Computed values

SiMe3(NMe2) adsorbed on Si(100)-(2×1), with one NH2 and one H on each dimer, and every NH2 on the same side of the row, coverage 0.85 per nm², intact; HSE06-D3//r²SCAN+rVV10 (remark: not checked against measurements); adsorption energy (negative if bound) -0.61 eV